| Crystal | Space group | Functional | Result |
|---|---|---|---|
| Al2Ni13 | P-1, No. 2 | r2SCAN | electric field gradient Vzz at Al 0.40 ×10²¹ V/m²; ηQ(Al) 0.95; magnitude of the Al quadrupole coupling constant 1.42 MHz; highest ν_NQR(Al) 0.378 MHz |
| Ba3SeF3 | R-3, No. 148 | r2SCAN+rVV10 | electric field gradient Vzz at F -0.73 ×10²¹ V/m²; ηQ(F) 0.14 |
| Co4Zr4Ge7 | I4/mmm, No. 139 | r2SCAN | electric field gradient Vzz at Co -2.17 ×10²¹ V/m²; ηQ(Co) 0.78; magnitude of the Co quadrupole coupling constant 22.1 MHz; highest ν_NQR(Co) 4.42 MHz |
| TlCsPo2 | I4/mcm, No. 140 | r2SCAN+rVV10 | electric field gradient Vzz at Cs 7.07 ×10²¹ V/m²; ηQ(Cs) 0.00; magnitude of the Cs quadrupole coupling constant 0.586 MHz; highest ν_NQR(Cs) 0.126 MHz; electric field gradient Vzz at Tl -4.26 ×10²¹ V/m²; ηQ(Tl) 0.00 |
| ZnCa2BaSe4 | Cmcm, No. 63 | r2SCAN+rVV10 | electric field gradient Vzz at Ba -1.72 ×10²¹ V/m²; ηQ(Ba) 0.46; magnitude of the Ba quadrupole coupling constant 9.84 MHz; highest ν_NQR(Ba) 5.09 MHz; electric field gradient Vzz at Ca 1.29 ×10²¹ V/m²; ηQ(Ca) 0.10 |
| FeAgF4 | Pmna, No. 53 | r2SCAN+U | electric field gradient Vzz at Ag -12.0 ×10²¹ V/m²; ηQ(Ag) 0.08; electric field gradient Vzz at Fe -6.38 ×10²¹ V/m²; ηQ(Fe) 0.26 |
| Tl3IF2 | P21/m, No. 11 | r2SCAN+rVV10 | electric field gradient Vzz at I -3.88 ×10²¹ V/m²; ηQ(I) 0.78; magnitude of the I quadrupole coupling constant 64.6 MHz; highest ν_NQR(I) 17.7 MHz; electric field gradient Vzz at F 1.82 ×10²¹ V/m²; ηQ(F) 0.35 |
| URb2Cl6 | C2/m, No. 12 | r2SCAN+U | electric field gradient Vzz at Rb -1.13 ×10²¹ V/m²; ηQ(Rb) 0.67; magnitude of the Rb quadrupole coupling constant 3.63 MHz; highest ν_NQR(Rb) 1.95 MHz |
| Sc3SBr7 | P3m1, No. 156 | r2SCAN+rVV10 | electric field gradient Vzz at Sc -0.57 ×10²¹ V/m²; ηQ(Sc) 0.32; magnitude of the Sc quadrupole coupling constant 3.04 MHz; highest ν_NQR(Sc) 0.645 MHz; electric field gradient Vzz at S -0.23 ×10²¹ V/m²; ηQ(S) 0.00 |
| Co9CaSi4 | I4/mcm, No. 140 | r2SCAN | electric field gradient Vzz at Ca 0.91 ×10²¹ V/m²; ηQ(Ca) 0.00; magnitude of the Ca quadrupole coupling constant 0.900 MHz; highest ν_NQR(Ca) 0.193 MHz; electric field gradient Vzz at Si -2.19 ×10²¹ V/m²; ηQ(Si) 0.88 |
| Rh6Mn5Mg | Immm, No. 71 | r2SCAN | electric field gradient Vzz at Mg -0.20 ×10²¹ V/m²; ηQ(Mg) 0.03; magnitude of the Mg quadrupole coupling constant 0.966 MHz; highest ν_NQR(Mg) 0.290 MHz |
| Rh3LaB2 | P6/mmm, No. 191 | r2SCAN | electric field gradient Vzz at B -0.26 ×10²¹ V/m²; ηQ(B) 0.00; magnitude of the B quadrupole coupling constant 0.250 MHz; highest ν_NQR(B) 0.125 MHz |
| BeKAs | Pnma, No. 62 | r2SCAN | electric field gradient Vzz at K 0.76 ×10²¹ V/m²; ηQ(K) 0.78; magnitude of the K quadrupole coupling constant 1.11 MHz; highest ν_NQR(K) 0.610 MHz; electric field gradient Vzz at Be 0.84 ×10²¹ V/m²; ηQ(Be) 0.22 |
| Hf2TiPd4Sb4 | I-42m | r2SCAN | electric field gradient Vzz at Hf -3.14 ×10²¹ V/m²; ηQ(Hf) 0.00; magnitude of the Hf quadrupole coupling constant 256 MHz; highest ν_NQR(Hf) 54.8 MHz; electric field gradient Vzz at Ti -0.86 ×10²¹ V/m²; ηQ(Ti) 0.00 |
| Zn3K2O4 | C2/c, No. 15 | r2SCAN | electric field gradient Vzz at K -2.82 ×10²¹ V/m²; ηQ(K) 0.71; magnitude of the K quadrupole coupling constant 4.11 MHz; highest ν_NQR(K) 2.22 MHz |
| BaCsPO4 | Pnma, No. 62 | r2SCAN | electric field gradient Vzz at Cs 4.74 ×10²¹ V/m²; ηQ(Cs) 0.49; magnitude of the Cs quadrupole coupling constant 0.393 MHz; highest ν_NQR(Cs) 0.082 MHz; electric field gradient Vzz at Ba -9.91 ×10²¹ V/m²; ηQ(Ba) 0.42 |